Calculated properties

r2SCAN meta-GGA run on GaN in P63mc, Ca on Ga's site at the threading screw (c-type) dislocation, Burgers vector [0001], line along [0001], lowest core structure found, one defect per 10.4 Å of line finished: nearest-neighbor distance of Ca at the dislocation core, charge state 0 = 2.27 angstrom, Löwdin charge on Ca at the dislocation core in charge state 0 = 1.85 e, local magnetic moment of Ca at the dislocation core, charge state 0 (Hirshfeld partitioning) = 0.02 Bohr magnetons, distance of the lowest-energy site from the dislocation core centre, charge state 0 = 2.7 angstrom, excess Voronoi volume of its most stable site in the clean dislocation core, for charge state 0 = 0.9 %
DD-PBE0 + transition-state theory with r²SCAN prefactors run on oxygen vacancy in amorphous In–Ga–Zn–O (In:Ga:Zn = 2:1:1) (remark: a learned potential made the glass; not checked against measurements) finished: σEa of the defect diffusion coefficient over samples, charge +2, 100 to 400 °C = 0.19 eV